crystal & system & method & remark & result \\
\hline
bare W(110) & HfCl4 adsorbed on a full inhibitor layer of (dimethylamino)dimethyl(3,3,3-trifluoropropyl)silane (bound by SiMe2(C2H4CF3)(NMe2) → SiC6H13NF3* + CH3*; 1.3 per nm²), 1.48 nm² cell, gas at 10 Pa & transition-state theory on optB88-vdW//r2SCAN+rVV10 & not checked against measurements; the inhibitors move aside, over an unknown barrier; with estimated vibrations & log10 of the equilibrium fractional coverage of the molecular (non-dissociated) precursor state at 250 °C, ignoring its reactions -0.1 \\
bare TiN(100) & hydridodimethylaluminium adsorbed on a full inhibitor layer of butanethiol (bound by BuSH → C4H9S* + ½ H2; 5.6 per nm²), 1.78 nm² cell, gas at 10 Pa & transition-state theory on optB88-vdW//r2SCAN+rVV10 & not checked against measurements; its electronic state is in doubt; the reference layer relaxed to a lower form; with estimated vibrations & log10 of the equilibrium fractional coverage of the molecular (non-dissociated) precursor state at 250 °C, ignoring its reactions -8.2 \\
Cu(111) (clean surface) & bis(ethylcyclopentadienyl)ruthenium adsorbed on a full inhibitor layer of butylsilane (bound by SiH3(nBu) → SiC4H11* + ½ H2; 6.1 per nm²), 10 Pa gas pressure, 1.48 nm² cell & transition-state theory on optB88-vdW//r2SCAN+rVV10 & not checked against measurements; with estimated vibrations & log10 of the equilibrium fractional coverage of the molecular (non-dissociated) precursor state at 250 °C, ignoring its reactions -8.6 \\
amorphous MoO3 with an OH density of 4.1 nm⁻², as a model of native Mo oxide & MoO2Cl2 adsorbed on a full inhibitor layer of bis(dimethylamino)dimethylsilane (bound by SiMe2(NMe2)2 + H* → SiC4H12N* + C2H7N; 2.0 per nm²), less one molecule per cell,, 10 Pa gas pressure, 1.46 nm² cell & transition-state theory on optB88-vdW//r2SCAN+rVV10 & not checked against measurements; one patch of a glass that a learned potential made; with estimated vibrations & log10 of the equilibrium fractional coverage of the molecular (non-dissociated) precursor state at 400 °C, ignoring its reactions -7.0 \\
(2×1)-O/Mo(110) with 1/2 ML of O at 3-fold sites & MoO2Cl2 adsorbed on a full inhibitor layer of (dimethylamino)trimethylsilane (bound by SiMe3(NMe2) → SiC3H9* + C2H6N*; 1.1 per nm²), less one molecule per cell,, 10 Pa gas pressure, 1.82 nm² cell & transition-state theory on optB88-vdW//r2SCAN+rVV10 & not checked against measurements; with estimated vibrations & log10 of the equilibrium fractional coverage of the molecular (non-dissociated) precursor state at 400 °C, ignoring its reactions 0.0 \\
amorphous WO3 with 4.1 OH per nm² (a model of tungsten's native oxide) & dicarbonyl(methylcyclopentadienyl)(nitrosyl)molybdenum adsorbed, 1.46 nm² cell, gas at 10 Pa & transition-state theory on r2SCAN+rVV10 & not checked against measurements; one patch of a glass that a learned potential made & log10 of the equilibrium fractional coverage of the molecular (non-dissociated) precursor state at 250 °C, ignoring its reactions -6.5 \\
a-Ta2O5 with an OH site density of 4.7 sites/nm² & H2O adsorbed on a full inhibitor layer of ethanol (bound by EtOH + OH* → C2H5O* + H2O; 4.7 per nm²), 10 Pa gas pressure, 1.27 nm² cell & transition-state theory on ωB97M-V//r2SCAN+rVV10 & r2SCAN+rVV10 missed its lab check on layers' densities and losses; one patch of a glass that a learned potential made; the slab has a lower form & log10 of the equilibrium fractional coverage of the molecular (non-dissociated) precursor state at 250 °C, ignoring its reactions -6.3 \\
amorphous HfO2 with 6.7 OH per nm² & tetrakis(dimethylamido)hafnium adsorbed on a full inhibitor layer of (dimethylamino)dimethyl(3,3,3-trifluoropropyl)silane (bound by SiMe2(C2H4CF3)(NMe2) + H* → SiC5H10F3* + C2H7N; 1.7 per nm²), 1.19 nm² cell, gas at 10 Pa & transition-state theory on optB88-vdW//r2SCAN+rVV10 & not checked against measurements; one patch of a glass that a learned potential made; with estimated vibrations & log10 of the equilibrium fractional coverage of the molecular (non-dissociated) precursor state at 250 °C, ignoring its reactions -6.0 \\
amorphous SiO2 with 4.1 OH per nm² & trimethylgallium adsorbed on a full inhibitor layer of (dimethylamino)trimethylsilane (bound by SiMe3(NMe2) + H* → SiC3H9* + C2H7N; 2.8 per nm²), 1.45 nm² cell, gas at 10 Pa & transition-state theory on rev-vdW-DF2//r2SCAN+rVV10 & not checked against measurements; one patch of a glass that a learned potential made; the slab has a lower form; with estimated vibrations & log10 of the equilibrium fractional coverage of the molecular (non-dissociated) precursor state at 250 °C, ignoring its reactions -9.0 \\
2×1-reconstructed Si(100) with both atoms of each dimer terminated by one Cl apiece & tetrakis(ethylmethylamido)hafnium adsorbed, 10 Pa gas pressure, 1.18 nm² cell & transition-state theory on rev-vdW-DF2//r2SCAN+rVV10 & not checked against measurements; an electron probably moves on adsorption; crowded by its periodic images & log10 of the equilibrium fractional coverage of the molecular (non-dissociated) precursor state at 250 °C, ignoring its reactions -9.5 \\
Ru(0001) (clean surface) & (cyclopentadienyl)tris(dimethylamido)hafnium adsorbed on a full inhibitor layer of butyltrihydroxysilane (bound by Si(nBu)(OH)3 → SiC4H11O3* + ½ H2; 5.1 per nm²), 10 Pa gas pressure, 1.57 nm² cell & transition-state theory on optB88-vdW//r2SCAN+rVV10 & not checked against measurements; with estimated vibrations & log10 of the equilibrium fractional coverage of the molecular (non-dissociated) precursor state at 250 °C, ignoring its reactions -7.0 \\
SiC (4H polytype, (0001) surface, one OH bound to each top Si) & tetrakis(tert-butoxo)hafnium adsorbed, 10 Pa gas pressure, 1.80 nm² cell & transition-state theory on rev-vdW-DF2//r2SCAN+rVV10 & not checked against measurements; on the hexagonally stacked one of this polytype's two terraces & log10 of the equilibrium fractional coverage of the molecular (non-dissociated) precursor state at 250 °C, ignoring its reactions -9.5 \\
amorphous Si3N4 with 4.3 NH2 and 4.3 NH per nm² & Mo(CO)6 adsorbed on a full inhibitor layer of octylphosphonic acid (bound by OctPO3H2 + NH2* → PC8H18O3* + NH3; 4.3 per nm²), less one molecule per cell,, 1.16 nm² cell, gas at 10 Pa & transition-state theory on r2SCAN+rVV10 & not checked against measurements; one patch of a glass that a learned potential made; the reference layer relaxed to a lower form; the slab has a lower form; with estimated vibrations & log10 of the equilibrium fractional coverage of the molecular (non-dissociated) precursor state at 250 °C, ignoring its reactions -8.6 \\
pristine cubic TaN(100), distorted & MoOF4 adsorbed, 10 Pa gas pressure, 1.54 nm² cell & transition-state theory on r2SCAN+rVV10 & not checked against measurements; a structure isn't fully relaxed; the ideal slab's distortion is peculiar to this cell & log10 of the equilibrium fractional coverage of the molecular (non-dissociated) precursor state at 250 °C, ignoring its reactions 0.0 \\
disordered RuO2 layer on Ru(0001), with 3.8 OH per nm² (a model of ruthenium's native oxide), carrying the product of O-H* + Ru(tmm)(CO)3 → O-Ru(CO)3(tmm·H)* & H2 adsorbed, 1.57 nm² cell, gas at 10 Pa & transition-state theory on optB88-vdW//r2SCAN+rVV10 & not checked against measurements; its electronic state is in doubt; one patch of a glass that a learned potential made; the reference surface relaxed to a lower form & log10 of the equilibrium fractional coverage of the molecular (non-dissociated) precursor state at 250 °C, ignoring its reactions -8.0 \\
hydroxylated monoclinic ZrO2(-111) facet bearing 4.5 bridging OH groups per square nanometer & tricarbonyl(trimethylenemethane)ruthenium adsorbed on a full inhibitor layer of ethanol (bound by EtOH + OH* → C2H5O* + H2O; 4.5 per nm²), 10 Pa gas pressure, 1.33 nm² cell & transition-state theory on rev-vdW-DF2//r2SCAN+rVV10 & not checked against measurements; with estimated vibrations & log10 of the equilibrium fractional coverage of the molecular (non-dissociated) precursor state at 250 °C, ignoring its reactions -10.4 \\
Ir(111) (clean surface) & tetrakis(dimethylamido)hafnium adsorbed on a full inhibitor layer of (dimethylamino)trimethylsilane (bound by SiMe3(NMe2) → SiC5H14N* + ½ H2; 1.9 per nm²), less one molecule per cell,, 10 Pa gas pressure, 1.59 nm² cell & transition-state theory on optB88-vdW//r2SCAN+rVV10 & not checked against measurements; with estimated vibrations & log10 of the equilibrium fractional coverage of the molecular (non-dissociated) precursor state at 250 °C, ignoring its reactions 0.0 \\